Calculated properties

According to PBE, TaWC₂ (#123) has a density of 14.89 g/cm³, a mean distance to the nearest neighbour of 2.208 Å, a lattice constant a of 3.133 Å, a lattice constant c of 4.416 Å and a mean distance from the W site to its 6 nearest neighbours of 2.213 Å.
According to PBEsol, Pb₃Sn₂O₇ (#139) has a lattice constant a of 4.080 Å, a lattice constant c of 20.80 Å, a density of 9.315 g/cm³, a mean distance to the nearest neighbour of 2.170 Å, a shortest distance from O to its first shell of neighbours of 2.040 Å and a longest distance from O to its first shell of neighbours of 2.062 Å.
According to GLLB-SC, SnGe₅N₈ (#216) ([001] axis strained uniaxially by +1.6%) has a calculated band gap of 2.24 eV.
According to WC, TaMoN (#156) (remark: doubtful: it includes the strain energy of another functional's geometry) has a formation energy of -0.58 eV/atom.
At the PBE level, MgGa₂O₄ (#139) shows a volume of 11.2 Å³/atom.
At the MACE-MPA-0 (machine-learned potential) level, Ni₅Pd₃ (#139) shows a shear modulus (Hill average) of 80.33 GPa, a Young's modulus (Hill average) of 210.6 GPa, an elastic constant C11 of 305.0 GPa, an elastic constant C12 of 97.00 GPa, an elastic constant C13 of 156.6 GPa and an elastic constant C33 of 239.4 GPa.
At the PBE level, BaSrLaRuO6 (R3) (-4.5% biaxial strain in the (0001) plane) shows a volume of 15.6 Å³/atom.
At the PBEsol level, Ti₄Ru₅Ni (#123) shows a net magnetic moment of 0.13 μB/atom.